Simulation summary

At the Boltzmann equation in the hybrid HSE06, with Si's mass set to 103.3 level, rutile-type silica (temperature: 300, grain: 20, mass of: Si, mass: 103.3) shows a direction-averaged lattice thermal conductivity κ_lat at 300 K from the HSE06 phonon BTE with one element's atomic mass altered of 62.74 W m⁻¹ K⁻¹, a phonon thermal conductivity κph in the best heat-conducting direction at 300 K from HSE06 Boltzmann transport, with the mass of one atomic species altered of 86.81 W m⁻¹ K⁻¹, a smallest eigenvalue of κ_lat (HSE06, phonon BTE, T = 300 K, one element's mass altered) of 50.71 W m⁻¹ K⁻¹, a phonon thermal conductivity anisotropy (highest/lowest direction) at 300 K from the Boltzmann equation in HSE06, with mass substitution on one element of 1.71, a HSE06-BTE mean phonon thermal conductivity κph at 300 K with no isotope disorder and the mass of one element substituted of 64.97 W m⁻¹ K⁻¹ and an average phonon linewidth-to-frequency ratio at 300 K from the HSE06 Boltzmann transport equation with the mass of one element altered of 0.62 %.

According to Boltzmann equation in the hybrid HSE06, with Ca's mass set to 87.6, Ca3BO3P (space group P6_3/mmc) (temperature: 300, mass of: Ca, mass: 87.6) has a direction-averaged lattice thermal conductivity κ_lat at 300 K from the HSE06 phonon BTE with one element's atomic mass altered of 2.39 W m⁻¹ K⁻¹, a phonon thermal conductivity κph in the best heat-conducting direction at 300 K from HSE06 Boltzmann transport, with the mass of one atomic species altered of 2.73 W m⁻¹ K⁻¹, a smallest eigenvalue of κ_lat (HSE06, phonon BTE, T = 300 K, one element's mass altered) of 2.22 W m⁻¹ K⁻¹, a phonon thermal conductivity anisotropy (highest/lowest direction) at 300 K from the Boltzmann equation in HSE06, with mass substitution on one element of 1.23, a HSE06-BTE mean phonon thermal conductivity κph at 300 K with no isotope disorder and the mass of one element substituted of 2.45 W m⁻¹ K⁻¹ and an average phonon linewidth-to-frequency ratio at 300 K from the HSE06 Boltzmann transport equation with the mass of one element altered of 3.67 %.

At the Boltzmann equation in the hybrid HSE06, with Ag's mass set to 7 level, W2AgTmO8 (space group C2/m) (temperature: 300, mass of: Ag, mass: 7.0) shows a direction-averaged lattice thermal conductivity κ_lat at 300 K from the HSE06 phonon BTE with one element's atomic mass altered of 1.81 W m⁻¹ K⁻¹, a phonon thermal conductivity κph in the best heat-conducting direction at 300 K from HSE06 Boltzmann transport, with the mass of one atomic species altered of 2.12 W m⁻¹ K⁻¹, a smallest eigenvalue of κ_lat (HSE06, phonon BTE, T = 300 K, one element's mass altered) of 1.55 W m⁻¹ K⁻¹, a phonon thermal conductivity anisotropy (highest/lowest direction) at 300 K from the Boltzmann equation in HSE06, with mass substitution on one element of 1.36, a HSE06-BTE mean phonon thermal conductivity κph at 300 K with no isotope disorder and the mass of one element substituted of 1.82 W m⁻¹ K⁻¹ and an average phonon linewidth-to-frequency ratio at 300 K from the HSE06 Boltzmann transport equation with the mass of one element altered of 4.68 %.

At the Boltzmann equation in the hybrid HSE06, with Mo's mass set to 24.3 level, MoMg3N4 (space group Pmn2_1) (temperature: 300, mass of: Mo, mass: 24.3) shows a direction-averaged lattice thermal conductivity κ_lat at 300 K from the HSE06 phonon BTE with one element's atomic mass altered of 39.25 W m⁻¹ K⁻¹, a phonon thermal conductivity κph in the best heat-conducting direction at 300 K from HSE06 Boltzmann transport, with the mass of one atomic species altered of 41.67 W m⁻¹ K⁻¹, a smallest eigenvalue of κ_lat (HSE06, phonon BTE, T = 300 K, one element's mass altered) of 36.00 W m⁻¹ K⁻¹, a phonon thermal conductivity anisotropy (highest/lowest direction) at 300 K from the Boltzmann equation in HSE06, with mass substitution on one element of 1.16, a HSE06-BTE mean phonon thermal conductivity κph at 300 K with no isotope disorder and the mass of one element substituted of 41.42 W m⁻¹ K⁻¹ and an average phonon linewidth-to-frequency ratio at 300 K from the HSE06 Boltzmann transport equation with the mass of one element altered of 0.66 %.

According to Boltzmann equation in the hybrid HSE06, with Ag's mass set to 63.5, MgAg2O4 (space group I4_1/amd) (temperature: 300, mass of: Ag, mass: 63.5) has a direction-averaged lattice thermal conductivity κ_lat at 300 K from the HSE06 phonon BTE with one element's atomic mass altered of 24.94 W m⁻¹ K⁻¹, a phonon thermal conductivity κph in the best heat-conducting direction at 300 K from HSE06 Boltzmann transport, with the mass of one atomic species altered of 34.88 W m⁻¹ K⁻¹, a smallest eigenvalue of κ_lat (HSE06, phonon BTE, T = 300 K, one element's mass altered) of 5.08 W m⁻¹ K⁻¹, a phonon thermal conductivity anisotropy (highest/lowest direction) at 300 K from the Boltzmann equation in HSE06, with mass substitution on one element of 6.87, a HSE06-BTE mean phonon thermal conductivity κph at 300 K with no isotope disorder and the mass of one element substituted of 25.27 W m⁻¹ K⁻¹ and an average phonon linewidth-to-frequency ratio at 300 K from the HSE06 Boltzmann transport equation with the mass of one element altered of 1.08 %.

According to Boltzmann equation in the hybrid HSE06, with Zr's mass set to 47.9, ZrSc2O5 (space group Cmc2_1) (temperature: 300, mass of: Zr, mass: 47.9) has a direction-averaged lattice thermal conductivity κ_lat at 300 K from the HSE06 phonon BTE with one element's atomic mass altered of 14.02 W m⁻¹ K⁻¹, a phonon thermal conductivity κph in the best heat-conducting direction at 300 K from HSE06 Boltzmann transport, with the mass of one atomic species altered of 15.79 W m⁻¹ K⁻¹, a smallest eigenvalue of κ_lat (HSE06, phonon BTE, T = 300 K, one element's mass altered) of 12.40 W m⁻¹ K⁻¹, a phonon thermal conductivity anisotropy (highest/lowest direction) at 300 K from the Boltzmann equation in HSE06, with mass substitution on one element of 1.27, a HSE06-BTE mean phonon thermal conductivity κph at 300 K with no isotope disorder and the mass of one element substituted of 14.05 W m⁻¹ K⁻¹ and an average phonon linewidth-to-frequency ratio at 300 K from the HSE06 Boltzmann transport equation with the mass of one element altered of 1.55 %.

According to Boltzmann equation in the hybrid HSE06, with O's mass set to 1, MgO (space group Fm-3m) (temperature: 300, mass of: O, mass: 1.0) has a direction-averaged lattice thermal conductivity κ_lat at 300 K from the HSE06 phonon BTE with one element's atomic mass altered of 92.92 W m⁻¹ K⁻¹, a phonon thermal conductivity κph in the best heat-conducting direction at 300 K from HSE06 Boltzmann transport, with the mass of one atomic species altered of 92.92 W m⁻¹ K⁻¹, a smallest eigenvalue of κ_lat (HSE06, phonon BTE, T = 300 K, one element's mass altered) of 92.92 W m⁻¹ K⁻¹, a phonon thermal conductivity anisotropy (highest/lowest direction) at 300 K from the Boltzmann equation in HSE06, with mass substitution on one element of 1.00, a HSE06-BTE mean phonon thermal conductivity κph at 300 K with no isotope disorder and the mass of one element substituted of 168.83 W m⁻¹ K⁻¹ and an average phonon linewidth-to-frequency ratio at 300 K from the HSE06 Boltzmann transport equation with the mass of one element altered of 0.30 %.

At the Boltzmann equation in the hybrid HSE06, with Sc's mass set to 69.7 level, GaScO3 (space group C2/m) (temperature: 300, mass of: Sc, mass: 69.7) shows a direction-averaged lattice thermal conductivity κ_lat at 300 K from the HSE06 phonon BTE with one element's atomic mass altered of 21.37 W m⁻¹ K⁻¹, a phonon thermal conductivity κph in the best heat-conducting direction at 300 K from HSE06 Boltzmann transport, with the mass of one atomic species altered of 31.27 W m⁻¹ K⁻¹, a smallest eigenvalue of κ_lat (HSE06, phonon BTE, T = 300 K, one element's mass altered) of 14.93 W m⁻¹ K⁻¹, a phonon thermal conductivity anisotropy (highest/lowest direction) at 300 K from the Boltzmann equation in HSE06, with mass substitution on one element of 2.10, a HSE06-BTE mean phonon thermal conductivity κph at 300 K with no isotope disorder and the mass of one element substituted of 21.51 W m⁻¹ K⁻¹ and an average phonon linewidth-to-frequency ratio at 300 K from the HSE06 Boltzmann transport equation with the mass of one element altered of 1.08 %.

According to Boltzmann equation in the hybrid HSE06, with Mg's mass set to 65.4, orthorhombic magnesium tin nitride (temperature: 300, grain: 20, mass of: Mg, mass: 65.4) has a direction-averaged lattice thermal conductivity κ_lat at 300 K from the HSE06 phonon BTE with one element's atomic mass altered of 51.00 W m⁻¹ K⁻¹, a phonon thermal conductivity κph in the best heat-conducting direction at 300 K from HSE06 Boltzmann transport, with the mass of one atomic species altered of 56.05 W m⁻¹ K⁻¹, a smallest eigenvalue of κ_lat (HSE06, phonon BTE, T = 300 K, one element's mass altered) of 46.17 W m⁻¹ K⁻¹, a phonon thermal conductivity anisotropy (highest/lowest direction) at 300 K from the Boltzmann equation in HSE06, with mass substitution on one element of 1.21, a HSE06-BTE mean phonon thermal conductivity κph at 300 K with no isotope disorder and the mass of one element substituted of 61.76 W m⁻¹ K⁻¹ and an average phonon linewidth-to-frequency ratio at 300 K from the HSE06 Boltzmann transport equation with the mass of one element altered of 0.41 %.

According to Boltzmann equation in the hybrid HSE06, with Be's mass set to 65.4, ZnBeSe2 (space group I-42d) (temperature: 300, grain: 20, mass of: Be, mass: 65.4) has a direction-averaged lattice thermal conductivity κ_lat at 300 K from the HSE06 phonon BTE with one element's atomic mass altered of 18.35 W m⁻¹ K⁻¹, a phonon thermal conductivity κph in the best heat-conducting direction at 300 K from HSE06 Boltzmann transport, with the mass of one atomic species altered of 18.61 W m⁻¹ K⁻¹, a smallest eigenvalue of κ_lat (HSE06, phonon BTE, T = 300 K, one element's mass altered) of 17.82 W m⁻¹ K⁻¹, a phonon thermal conductivity anisotropy (highest/lowest direction) at 300 K from the Boltzmann equation in HSE06, with mass substitution on one element of 1.04, a HSE06-BTE mean phonon thermal conductivity κph at 300 K with no isotope disorder and the mass of one element substituted of 19.28 W m⁻¹ K⁻¹ and an average phonon linewidth-to-frequency ratio at 300 K from the HSE06 Boltzmann transport equation with the mass of one element altered of 0.57 %.

At the Boltzmann equation in the hybrid HSE06, with In's mass set to 45 level, Sc4In2O9 (space group P-3c1) (temperature: 300, mass of: In, mass: 45.0) shows a direction-averaged lattice thermal conductivity κ_lat at 300 K from the HSE06 phonon BTE with one element's atomic mass altered of 13.50 W m⁻¹ K⁻¹, a phonon thermal conductivity κph in the best heat-conducting direction at 300 K from HSE06 Boltzmann transport, with the mass of one atomic species altered of 13.64 W m⁻¹ K⁻¹, a smallest eigenvalue of κ_lat (HSE06, phonon BTE, T = 300 K, one element's mass altered) of 13.44 W m⁻¹ K⁻¹, a phonon thermal conductivity anisotropy (highest/lowest direction) at 300 K from the Boltzmann equation in HSE06, with mass substitution on one element of 1.01, a HSE06-BTE mean phonon thermal conductivity κph at 300 K with no isotope disorder and the mass of one element substituted of 13.60 W m⁻¹ K⁻¹ and an average phonon linewidth-to-frequency ratio at 300 K from the HSE06 Boltzmann transport equation with the mass of one element altered of 1.50 %.

At the Boltzmann equation in the hybrid HSE06, with Zn's mass set to 200.6 level, stannite CuZn2InS4 (space group I-42m) (temperature: 300, mass of: Zn, mass: 200.6) shows a direction-averaged lattice thermal conductivity κ_lat at 300 K from the HSE06 phonon BTE with one element's atomic mass altered of 11.31 W m⁻¹ K⁻¹, a phonon thermal conductivity κph in the best heat-conducting direction at 300 K from HSE06 Boltzmann transport, with the mass of one atomic species altered of 11.49 W m⁻¹ K⁻¹, a smallest eigenvalue of κ_lat (HSE06, phonon BTE, T = 300 K, one element's mass altered) of 10.93 W m⁻¹ K⁻¹, a phonon thermal conductivity anisotropy (highest/lowest direction) at 300 K from the Boltzmann equation in HSE06, with mass substitution on one element of 1.05, a HSE06-BTE mean phonon thermal conductivity κph at 300 K with no isotope disorder and the mass of one element substituted of 11.88 W m⁻¹ K⁻¹ and an average phonon linewidth-to-frequency ratio at 300 K from the HSE06 Boltzmann transport equation with the mass of one element altered of 1.50 %.